Relaxed structures from a DFT study of Ag at the coincidence interface of Rh(111) with Ta-terminated WC-type TaN(0001)

They can include metastable forms and reference structures, such as a clean host or a free molecule. Learned potentials proposed many of the starting structures, and made any amorphous part.

A periodic cell (AgN39Rh95Ta52), relaxed in r2SCAN with the first 42 atoms held:
187
Lattice="10.7495 0 0 -5.3747 9.3093 0 -5.3747 3.1031 24.1894" pbc="T T T"
Rh 2.995 0.157 0.047
Rh 0.379 0.377 0.047
Rh -3.879 7.311 0.047
N 0.799 2.875 20.367
N 3.673 3.554 20.371
N -4.192 4.278 20.402
N -1.276 5.026 20.371
N 1.623 5.718 20.35
N -6.252 6.426 20.367
N -3.349 7.147 20.393
N -0.427 7.853 20.367
N 2.473 8.575 20.371
N -5.403 9.31 20.393
N -2.502 10.007 20.393
N 0.404 10.711 20.402
N -7.465 11.475 20.402
Ta 0.372 4.586 21.834
Ta 3.23 5.201 21.834
Ta 1.268 7.368 21.834
Ta -3.751 8.821 21.839
Ta 5.277 3.033 21.867
Ta -2.529 3.896 21.867
Ta -4.65 5.93 21.858
Ta -1.665 6.715 21.858
Ta -6.618 8.068 21.858
Ta -0.798 9.489 21.858
Ta -8.628 10.225 21.867
Ta -5.806 11.045 21.858
Ta -2.97 11.681 21.858
Rh 0.361 3.271 24.041
Rh 3.103 3.512 24.026
Rh -1.027 5.54 24.026
Rh 1.623 5.718 23.971
Rh -6.376 5.848 24.041
Rh 0.135 8.035 24.041
Rh -7.955 8.103 24.026
Rh -5.049 8.054 24.039
Rh -2.438 8.081 24.039
Rh -3.767 10.329 24.039
Rh -3.614 5.725 24.094
Rh -6.501 10.251 24.094
Rh -1.139 10.488 24.094
Rh 5.685 1.816 2.127
Rh 8.349 1.876 2.129
Rh 4.306 4.124 2.128
Rh -1.095 4.192 2.135
Rh 1.635 4.168 2.117
Rh 6.964 4.154 2.133
Rh 0.275 6.486 2.119
Rh 2.963 6.506 2.121
Rh 1.666 8.84 2.13
Rh 3.004 1.797 2.167
Rh 0.288 1.897 2.173
Rh -2.462 6.49 2.172
Rh 5.599 6.475 2.175
Rh -3.753 8.824 2.241
Rh -1.017 8.786 2.173
Rh 4.332 8.875 2.168
Rh 4.322 1.05 4.337
Rh -1.059 1.081 4.344
Rh 7.011 1.057 4.32
Rh -2.409 3.407 4.32
Rh 0.278 3.42 4.327
Rh 2.959 3.393 4.33
Rh 5.644 3.386 4.314
Rh -3.77 5.715 4.34
Rh -1.058 5.726 4.335
Rh 1.624 5.72 4.32
Rh 4.285 5.712 4.335
Rh 0.299 8.032 4.333
Rh 2.969 8.041 4.333
Rh 1.625 1.076 4.369
Rh -5.109 8.044 4.374
Rh -2.4 8.031 4.364
Rh -1.069 2.616 6.508
Rh 1.59 2.641 6.51
Rh 4.307 2.637 6.482
Rh 6.995 2.622 6.477
Rh 5.658 4.944 6.505
Rh -2.387 4.954 6.508
Rh 0.284 4.951 6.544
Rh 4.301 7.249 6.538
Rh -3.743 7.269 6.53
Rh -1.048 7.28 6.535
Rh 1.62 7.263 6.545
Rh -5.099 9.596 6.543
Rh -2.412 9.593 6.507
Rh 0.268 9.607 6.513
Rh 2.959 9.575 6.505
Rh 2.955 4.94 6.552
Rh 5.655 1.884 8.645
Rh 0.186 1.794 8.726
Rh 8.313 1.79 8.655
Rh -1.042 4.141 8.707
Rh 4.344 4.248 8.714
Rh 7.045 4.186 8.654
Rh -5.046 6.5 8.732
Rh -2.382 6.521 8.71
Rh -3.78 8.793 8.724
Rh -1.075 8.836 8.727
Rh 1.581 8.82 8.712
Rh 4.303 8.781 8.713
Ag 2.913 1.887 8.767
Rh 1.596 4.227 8.766
Rh 0.263 6.506 8.77
Rh 2.961 6.509 8.767
Rh -2.365 3.283 10.821
Rh 5.724 3.478 10.819
Rh 1.5 10.388 10.828
Rh 0.362 3.307 11.015
Rh -0.997 5.569 11.034
Rh -3.607 5.687 10.966
Rh 4.346 5.828 11.023
Rh -5.064 8.016 11.021
Rh 0.166 8.026 11.034
Rh -2.411 8.097 11.009
Rh 2.803 8.063 11.031
Rh -6.544 10.263 10.971
Rh -1.124 10.518 11.022
Rh 3.077 3.549 11.082
Rh 1.622 5.725 11.124
Rh -3.817 10.334 11.065
Ta -0.433 1.731 13.207
Ta 2.41 2.367 13.218
Ta 5.284 3.04 13.202
Ta -2.532 3.89 13.198
Ta 0.367 4.583 13.244
Ta 3.232 5.201 13.25
Ta -4.644 5.929 13.207
Ta -1.669 6.713 13.208
Ta 1.272 7.375 13.249
Ta 4.13 8.07 13.211
Ta -3.755 8.815 13.214
Ta -0.797 9.492 13.216
Ta 2.117 10.233 13.199
N -2.087 2.163 14.669
N 0.802 2.872 14.702
N 3.676 3.554 14.701
N -4.19 4.284 14.67
N -1.276 5.024 14.697
N 1.623 5.718 14.724
N 4.5 6.428 14.703
N -3.347 7.146 14.671
N -0.428 7.852 14.704
N 2.473 8.577 14.701
N -5.401 9.309 14.668
N -2.501 10.005 14.672
N 0.4 10.711 14.671
Ta 2.453 2.37 16.099
Ta 5.344 3.084 16.093
Ta -2.518 3.813 16.091
Ta 0.38 4.528 16.108
Ta 3.276 5.236 16.11
Ta -4.586 5.954 16.095
Ta -1.69 6.673 16.097
Ta 1.215 7.39 16.11
Ta -6.641 8.11 16.097
Ta -3.75 8.821 16.09
Ta -0.85 9.531 16.098
Ta 2.046 10.258 16.092
Ta -5.817 10.978 16.094
N 0.797 2.853 17.535
N 3.695 3.558 17.536
N -4.17 4.282 17.535
N -1.282 5.005 17.535
N 1.623 5.718 17.537
N -6.231 6.435 17.535
N -3.344 7.149 17.533
N -0.445 7.866 17.536
N 2.459 8.592 17.536
N -5.402 9.305 17.533
N -2.507 10.009 17.534
N 0.39 10.728 17.536
N -7.472 11.454 17.534
Ta 5.344 3.083 18.979
Ta -2.519 3.814 18.978
Ta 0.379 4.529 18.965
Ta 3.276 5.235 18.965
Ta -4.587 5.953 18.973
Ta -1.69 6.674 18.971
Ta 1.216 7.39 18.965
Ta -6.641 8.11 18.971
Ta -3.751 8.821 18.972
Ta -0.85 9.531 18.974
Ta -8.704 10.258 18.978
Ta -5.817 10.979 18.973
Ta -2.922 11.679 18.972

A periodic cell (AgN39Rh95Ta52), relaxed in r2SCAN with the first 42 atoms held:
187
Lattice="10.7495 0 0 -5.3747 9.3093 0 -5.3747 3.1031 24.1894" pbc="T T T"
Rh 2.995 0.157 0.047
Rh 0.379 0.377 0.047
Rh -3.879 7.311 0.047
N 0.799 2.875 20.367
N 3.673 3.554 20.371
N -4.192 4.278 20.402
N -1.276 5.026 20.371
N 1.623 5.718 20.35
N -6.252 6.426 20.367
N -3.349 7.147 20.393
N -0.427 7.853 20.367
N 2.473 8.575 20.371
N -5.403 9.31 20.393
N -2.502 10.007 20.393
N 0.404 10.711 20.402
N -7.465 11.475 20.402
Ta 0.372 4.586 21.834
Ta 3.23 5.201 21.834
Ta 1.268 7.368 21.834
Ta -3.751 8.821 21.839
Ta 5.277 3.033 21.867
Ta -2.529 3.896 21.867
Ta -4.65 5.93 21.858
Ta -1.665 6.715 21.858
Ta -6.618 8.068 21.858
Ta -0.798 9.489 21.858
Ta -8.628 10.225 21.867
Ta -5.806 11.045 21.858
Ta -2.97 11.681 21.858
Rh 0.361 3.271 24.041
Rh 3.103 3.512 24.026
Rh -1.027 5.54 24.026
Rh 1.623 5.718 23.971
Rh -6.376 5.848 24.041
Rh 0.135 8.035 24.041
Rh -7.955 8.103 24.026
Rh -5.049 8.054 24.039
Rh -2.438 8.081 24.039
Rh -3.767 10.329 24.039
Rh -3.614 5.725 24.094
Rh -6.501 10.251 24.094
Rh -1.139 10.488 24.094
Rh 5.678 1.811 2.13
Rh 8.342 1.872 2.129
Rh 4.301 4.117 2.13
Rh 6.959 4.148 2.13
Rh -1.106 4.189 2.129
Rh 1.63 4.16 2.117
Rh 0.268 6.48 2.118
Rh 2.958 6.5 2.119
Rh 1.66 8.835 2.127
Rh 2.998 1.791 2.165
Rh 0.281 1.894 2.179
Rh -2.47 6.479 2.164
Rh 5.596 6.467 2.172
Rh -3.753 8.815 2.244
Rh -1.023 8.78 2.173
Rh 4.324 8.868 2.171
Rh 4.313 1.043 4.341
Rh -1.069 1.074 4.341
Rh 7.001 1.051 4.32
Rh -2.419 3.401 4.322
Rh 0.275 3.405 4.331
Rh 2.952 3.384 4.334
Rh 5.633 3.374 4.319
Rh -3.779 5.706 4.342
Rh -1.07 5.718 4.33
Rh 1.614 5.71 4.314
Rh 4.279 5.7 4.331
Rh 0.289 8.023 4.327
Rh 2.964 8.035 4.328
Rh 1.616 1.068 4.37
Rh -5.117 8.034 4.368
Rh -2.414 8.032 4.364
Rh -1.078 2.6 6.504
Rh 1.59 2.617 6.535
Rh 4.281 2.62 6.504
Rh 6.984 2.606 6.481
Rh -2.391 4.944 6.516
Rh 0.273 4.927 6.522
Rh 2.936 4.942 6.549
Rh 5.645 4.931 6.506
Rh 4.292 7.241 6.531
Rh -3.757 7.26 6.527
Rh -1.067 7.275 6.514
Rh 1.62 7.259 6.513
Rh -5.117 9.58 6.533
Rh -2.426 9.595 6.53
Rh 0.263 9.582 6.514
Rh 2.951 9.565 6.503
Rh 0.239 1.782 8.731
Rh 2.916 1.842 8.71
Rh 8.312 1.774 8.66
Rh 5.602 1.866 8.655
Rh -1.08 4.081 8.712
Rh 4.305 4.188 8.703
Rh 7.033 4.167 8.656
Rh -2.442 6.506 8.704
Rh 5.683 6.482 8.728
Rh -3.77 8.811 8.716
Rh 1.595 8.842 8.697
Rh 4.294 8.77 8.71
Rh -1.123 8.888 8.739
Rh 1.631 4.105 8.761
Ag 0.263 6.475 8.827
Rh 3.001 6.483 8.757
Rh -2.4 3.253 10.832
Rh 5.7 3.461 10.81
Rh 1.47 10.365 10.837
Rh 0.33 3.298 11.022
Rh 3.041 3.51 11.025
Rh -3.63 5.662 10.965
Rh 4.328 5.803 11.021
Rh -5.08 8.004 11.011
Rh 2.769 8.04 11.028
Rh -2.431 8.065 11.002
Rh -6.559 10.241 10.972
Rh -3.812 10.339 11.014
Rh -1.138 10.499 10.968
Rh -1.041 5.513 11.111
Rh 0.12 8.021 11.102
Rh 1.617 5.696 11.16
Ta -0.433 1.734 13.204
Ta 2.413 2.366 13.208
Ta 5.293 3.041 13.197
Ta -2.518 3.909 13.202
Ta -4.642 5.937 13.207
Ta -1.661 6.735 13.223
Ta -6.618 8.076 13.204
Ta -3.749 8.823 13.204
Ta -0.791 9.504 13.214
Ta 2.125 10.241 13.202
Ta 0.37 4.584 13.257
Ta 3.236 5.195 13.25
Ta 1.278 7.372 13.258
N -2.082 2.17 14.67
N 0.804 2.873 14.703
N 3.68 3.555 14.699
N -4.185 4.289 14.667
N -1.272 5.03 14.705
N 1.627 5.719 14.73
N 4.502 6.431 14.7
N -3.346 7.153 14.672
N -0.422 7.86 14.709
N 2.476 8.584 14.702
N -5.399 9.312 14.664
N -2.5 10.009 14.669
N 0.406 10.717 14.671
Ta 2.456 2.372 16.097
Ta 5.348 3.087 16.091
Ta -2.515 3.818 16.093
Ta 0.383 4.53 16.113
Ta 3.279 5.238 16.11
Ta -4.584 5.957 16.094
Ta -1.687 6.679 16.102
Ta 1.219 7.394 16.114
Ta -6.638 8.113 16.095
Ta -3.749 8.824 16.088
Ta -0.847 9.536 16.097
Ta 2.049 10.262 16.093
Ta -5.814 10.981 16.093
N 0.799 2.854 17.535
N 3.697 3.56 17.535
N -4.168 4.285 17.535
N -1.28 5.007 17.538
N 1.626 5.72 17.539
N -6.229 6.437 17.535
N -3.343 7.152 17.534
N -0.442 7.87 17.538
N 2.462 8.594 17.536
N -5.4 9.306 17.531
N -2.506 10.012 17.533
N 0.392 10.731 17.535
N -7.47 11.457 17.535
Ta 5.345 3.084 18.978
Ta -2.518 3.815 18.979
Ta 0.38 4.53 18.966
Ta 3.277 5.236 18.965
Ta -4.586 5.955 18.973
Ta -1.69 6.676 18.973
Ta 1.217 7.392 18.966
Ta -6.64 8.111 18.971
Ta -3.751 8.822 18.972
Ta -0.849 9.533 18.974
Ta -8.703 10.259 18.979
Ta -5.816 10.98 18.973
Ta -2.921 11.68 18.971

A periodic cell (AgN39Rh95Ta52), relaxed in r2SCAN with the first 42 atoms held:
187
Lattice="10.7495 0 0 -5.3747 9.3093 0 -5.3747 3.1031 24.1894" pbc="T T T"
Rh 2.995 0.157 0.047
Rh 0.379 0.377 0.047
Rh -3.879 7.311 0.047
N 0.799 2.875 20.367
N 3.673 3.554 20.371
N -4.192 4.278 20.402
N -1.276 5.026 20.371
N 1.623 5.718 20.35
N -6.252 6.426 20.367
N -3.349 7.147 20.393
N -0.427 7.853 20.367
N 2.473 8.575 20.371
N -5.403 9.31 20.393
N -2.502 10.007 20.393
N 0.404 10.711 20.402
N -7.465 11.475 20.402
Ta 0.372 4.586 21.834
Ta 3.23 5.201 21.834
Ta 1.268 7.368 21.834
Ta -3.751 8.821 21.839
Ta 5.277 3.033 21.867
Ta -2.529 3.896 21.867
Ta -4.65 5.93 21.858
Ta -1.665 6.715 21.858
Ta -6.618 8.068 21.858
Ta -0.798 9.489 21.858
Ta -8.628 10.225 21.867
Ta -5.806 11.045 21.858
Ta -2.97 11.681 21.858
Rh 0.361 3.271 24.041
Rh 3.103 3.512 24.026
Rh -1.027 5.54 24.026
Rh 1.623 5.718 23.971
Rh -6.376 5.848 24.041
Rh 0.135 8.035 24.041
Rh -7.955 8.103 24.026
Rh -5.049 8.054 24.039
Rh -2.438 8.081 24.039
Rh -3.767 10.329 24.039
Rh -3.614 5.725 24.094
Rh -6.501 10.251 24.094
Rh -1.139 10.488 24.094
Rh 5.686 1.82 2.129
Rh 8.35 1.878 2.133
Rh 4.309 4.125 2.131
Rh -1.096 4.198 2.134
Rh 1.639 4.168 2.118
Rh 6.965 4.157 2.13
Rh 0.276 6.487 2.118
Rh 2.966 6.507 2.12
Rh 1.669 8.841 2.127
Rh 3.007 1.799 2.165
Rh 0.295 1.896 2.177
Rh -2.463 6.488 2.167
Rh 5.603 6.475 2.177
Rh -3.749 8.823 2.241
Rh -1.016 8.788 2.176
Rh 4.334 8.875 2.166
Rh -1.055 1.084 4.341
Rh 4.325 1.055 4.338
Rh 7.02 1.065 4.312
Rh -2.405 3.412 4.319
Rh 0.288 3.42 4.333
Rh 2.963 3.396 4.335
Rh 5.643 3.388 4.323
Rh -3.768 5.72 4.345
Rh -1.057 5.726 4.33
Rh 1.628 5.721 4.319
Rh 4.291 5.714 4.334
Rh 0.303 8.034 4.329
Rh 2.974 8.041 4.332
Rh 1.623 1.085 4.364
Rh -5.103 8.045 4.373
Rh -2.397 8.043 4.369
Rh -1.062 2.616 6.509
Rh 1.608 2.633 6.538
Rh 4.294 2.628 6.517
Rh 7.003 2.62 6.475
Rh 5.658 4.949 6.511
Rh -2.382 4.953 6.503
Rh 0.289 4.95 6.541
Rh 2.96 4.952 6.544
Rh -3.731 7.277 6.543
Rh -1.038 7.268 6.511
Rh 1.62 7.269 6.546
Rh 4.309 7.251 6.538
Rh -5.099 9.596 6.531
Rh -2.42 9.623 6.511
Rh 0.298 9.615 6.481
Rh 2.967 9.583 6.501
Rh 0.257 1.801 8.73
Rh 8.325 1.795 8.652
Rh 2.915 1.905 8.723
Rh 5.642 1.938 8.653
Rh -1.034 4.14 8.706
Rh -3.694 4.188 8.656
Rh 4.32 4.216 8.715
Rh -5.04 6.5 8.737
Rh -2.385 6.48 8.705
Rh -3.791 8.825 8.722
Rh 1.647 8.813 8.7
Rh 4.318 8.79 8.713
Rh 1.627 4.172 8.766
Rh 0.301 6.462 8.764
Rh 2.973 6.507 8.767
Ag -1.066 8.874 8.775
Rh -2.368 3.292 10.821
Rh 5.73 3.503 10.833
Rh 1.496 10.392 10.812
Rh 0.344 3.322 11.021
Rh 3.054 3.541 11.039
Rh -1.001 5.592 11.017
Rh -3.609 5.704 10.969
Rh 4.34 5.832 11.024
Rh -5.062 8.031 11.022
Rh 2.804 8.067 11.036
Rh -6.544 10.273 10.963
Rh -3.793 10.366 11.015
Rh -1.113 10.565 11.029
Rh 1.619 5.728 11.127
Rh 0.173 8.03 11.073
Rh -2.41 8.111 11.074
Ta -0.436 1.729 13.203
Ta 2.403 2.369 13.212
Ta 5.28 3.035 13.204
Ta -2.534 3.883 13.198
Ta 0.366 4.581 13.246
Ta 3.233 5.198 13.249
Ta -4.646 5.923 13.207
Ta -1.667 6.701 13.216
Ta 4.131 8.071 13.211
Ta -3.754 8.816 13.213
Ta -0.802 9.488 13.218
Ta 2.115 10.229 13.192
Ta 1.274 7.369 13.253
N -2.09 2.16 14.666
N 0.798 2.871 14.701
N 3.674 3.553 14.702
N -4.192 4.28 14.67
N -1.277 5.02 14.701
N 1.623 5.716 14.727
N 4.498 6.427 14.702
N -3.35 7.145 14.669
N -0.43 7.849 14.706
N 2.471 8.576 14.701
N -5.404 9.308 14.669
N -2.503 10.004 14.67
N 0.395 10.707 14.67
Ta 2.451 2.369 16.098
Ta 5.342 3.082 16.093
Ta -2.52 3.811 16.091
Ta 0.378 4.526 16.109
Ta 3.275 5.234 16.11
Ta -4.588 5.952 16.095
Ta -1.691 6.671 16.099
Ta 1.215 7.389 16.111
Ta -6.642 8.109 16.097
Ta -3.753 8.82 16.09
Ta -0.852 9.529 16.098
Ta 2.043 10.256 16.09
Ta -5.819 10.977 16.093
N 0.796 2.852 17.535
N 3.693 3.557 17.536
N -4.171 4.281 17.535
N -1.283 5.003 17.536
N 1.623 5.717 17.538
N -6.232 6.434 17.535
N -3.345 7.149 17.533
N -0.446 7.865 17.536
N 2.458 8.591 17.536
N -5.403 9.304 17.532
N -2.509 10.009 17.533
N 0.389 10.727 17.535
N -7.473 11.453 17.534
Ta 5.343 3.082 18.979
Ta -2.519 3.813 18.978
Ta 0.378 4.528 18.965
Ta 3.275 5.234 18.965
Ta -4.588 5.953 18.973
Ta -1.691 6.673 18.972
Ta 1.215 7.39 18.966
Ta -6.642 8.11 18.972
Ta -3.752 8.821 18.972
Ta -0.851 9.531 18.974
Ta -8.705 10.257 18.978
Ta -5.818 10.978 18.973
Ta -2.923 11.679 18.972

A periodic cell (AgN39Rh95Ta52), relaxed in r2SCAN with the first 42 atoms held:
187
Lattice="10.7495 0 0 -5.3747 9.3093 0 -5.3747 3.1031 24.1894" pbc="T T T"
Rh 2.995 0.157 0.047
Rh 0.379 0.377 0.047
Rh -3.879 7.311 0.047
N 0.799 2.875 20.367
N 3.673 3.554 20.371
N -4.192 4.278 20.402
N -1.276 5.026 20.371
N 1.623 5.718 20.35
N -6.252 6.426 20.367
N -3.349 7.147 20.393
N -0.427 7.853 20.367
N 2.473 8.575 20.371
N -5.403 9.31 20.393
N -2.502 10.007 20.393
N 0.404 10.711 20.402
N -7.465 11.475 20.402
Ta 0.372 4.586 21.834
Ta 3.23 5.201 21.834
Ta 1.268 7.368 21.834
Ta -3.751 8.821 21.839
Ta 5.277 3.033 21.867
Ta -2.529 3.896 21.867
Ta -4.65 5.93 21.858
Ta -1.665 6.715 21.858
Ta -6.618 8.068 21.858
Ta -0.798 9.489 21.858
Ta -8.628 10.225 21.867
Ta -5.806 11.045 21.858
Ta -2.97 11.681 21.858
Rh 0.361 3.271 24.041
Rh 3.103 3.512 24.026
Rh -1.027 5.54 24.026
Rh 1.623 5.718 23.971
Rh -6.376 5.848 24.041
Rh 0.135 8.035 24.041
Rh -7.955 8.103 24.026
Rh -5.049 8.054 24.039
Rh -2.438 8.081 24.039
Rh -3.767 10.329 24.039
Rh -3.614 5.725 24.094
Rh -6.501 10.251 24.094
Rh -1.139 10.488 24.094
Rh 5.683 1.815 2.133
Rh 8.352 1.876 2.133
Rh 4.305 4.123 2.129
Rh -1.097 4.195 2.13
Rh 1.636 4.166 2.119
Rh 6.965 4.157 2.133
Rh 0.274 6.485 2.119
Rh 2.963 6.505 2.12
Rh 1.667 8.838 2.128
Rh 3.003 1.797 2.165
Rh 0.29 1.899 2.172
Rh -2.462 6.486 2.165
Rh 5.599 6.473 2.173
Rh -3.75 8.822 2.241
Rh -1.016 8.784 2.173
Rh 4.332 8.874 2.165
Rh -1.063 1.086 4.335
Rh 4.329 1.053 4.334
Rh 7.012 1.057 4.318
Rh -2.407 3.408 4.319
Rh 0.287 3.417 4.334
Rh 2.959 3.393 4.334
Rh 5.642 3.384 4.319
Rh -3.77 5.71 4.334
Rh -1.057 5.726 4.335
Rh 1.624 5.719 4.319
Rh 4.286 5.711 4.334
Rh 0.299 8.029 4.334
Rh 2.97 8.039 4.333
Rh 1.626 1.077 4.367
Rh -5.106 8.042 4.368
Rh -2.398 8.039 4.368
Rh -1.069 2.615 6.506
Rh 1.605 2.623 6.544
Rh 4.295 2.63 6.503
Rh 6.998 2.616 6.48
Rh -2.389 4.95 6.503
Rh 2.955 4.949 6.543
Rh 5.658 4.941 6.506
Rh 0.288 4.951 6.543
Rh -3.744 7.25 6.505
Rh -1.05 7.284 6.543
Rh 1.624 7.26 6.543
Rh 4.311 7.253 6.543
Rh -5.12 9.602 6.506
Rh -2.394 9.617 6.505
Rh 0.28 9.604 6.507
Rh 2.962 9.578 6.503
Rh 0.231 1.845 8.726
Rh 8.324 1.788 8.652
Rh 2.952 1.898 8.712
Rh 5.615 1.882 8.652
Rh -1.042 4.147 8.707
Rh 4.317 4.199 8.708
Rh 7.051 4.18 8.652
Rh -2.353 6.478 8.712
Rh 5.675 6.453 8.725
Rh 1.591 8.815 8.709
Rh 4.267 8.784 8.712
Rh -1.04 8.862 8.725
Rh 1.621 4.166 8.767
Rh 0.277 6.499 8.768
Rh 2.969 6.497 8.767
Ag -3.753 8.823 8.765
Rh -2.366 3.288 10.821
Rh 5.727 3.481 10.822
Rh 1.513 10.395 10.821
Rh 0.347 3.321 11.026
Rh 3.06 3.514 11.035
Rh -1.003 5.581 11.035
Rh -3.62 5.694 10.958
Rh 4.338 5.814 11.025
Rh 0.185 8.028 11.025
Rh 2.815 8.066 11.036
Rh -6.528 10.275 10.958
Rh -1.104 10.502 10.959
Rh 1.623 5.72 11.122
Rh -5.08 8.022 11.065
Rh -2.394 8.074 11.064
Rh -3.779 10.373 11.066
Ta -0.439 1.732 13.208
Ta 2.403 2.374 13.216
Ta 5.286 3.034 13.199
Ta -2.533 3.889 13.198
Ta 0.367 4.586 13.249
Ta 3.233 5.196 13.249
Ta -4.642 5.925 13.208
Ta -1.665 6.716 13.215
Ta 1.271 7.373 13.249
Ta 4.131 8.065 13.216
Ta -3.752 8.822 13.216
Ta -0.801 9.498 13.208
Ta 2.116 10.232 13.198
N -2.088 2.162 14.67
N 0.8 2.874 14.703
N 3.676 3.554 14.703
N -4.191 4.282 14.67
N -1.277 5.023 14.702
N 1.623 5.719 14.725
N 4.499 6.427 14.703
N -3.348 7.148 14.671
N -0.428 7.854 14.703
N 2.471 8.578 14.702
N -5.402 9.309 14.671
N -2.504 10.007 14.671
N 0.4 10.71 14.67
Ta 2.452 2.371 16.099
Ta 5.344 3.084 16.092
Ta -2.518 3.813 16.092
Ta 0.379 4.529 16.11
Ta 3.276 5.235 16.11
Ta -4.586 5.954 16.095
Ta -1.69 6.674 16.099
Ta 1.215 7.391 16.11
Ta -6.642 8.11 16.099
Ta -3.751 8.821 16.091
Ta -0.85 9.532 16.095
Ta 2.044 10.258 16.092
Ta -5.817 10.978 16.095
N 0.797 2.853 17.535
N 3.694 3.558 17.536
N -4.17 4.282 17.535
N -1.283 5.005 17.536
N 1.623 5.718 17.538
N -6.231 6.435 17.536
N -3.344 7.149 17.533
N -0.445 7.867 17.535
N 2.458 8.592 17.536
N -5.403 9.305 17.534
N -2.507 10.01 17.534
N 0.39 10.728 17.535
N -7.473 11.454 17.535
Ta 5.344 3.083 18.978
Ta -2.519 3.814 18.978
Ta 0.379 4.529 18.965
Ta 3.275 5.235 18.965
Ta -4.587 5.953 18.974
Ta -1.691 6.674 18.972
Ta 1.216 7.391 18.965
Ta -6.641 8.11 18.972
Ta -3.752 8.821 18.973
Ta -0.85 9.532 18.974
Ta -8.704 10.258 18.978
Ta -5.817 10.979 18.973
Ta -2.922 11.679 18.972
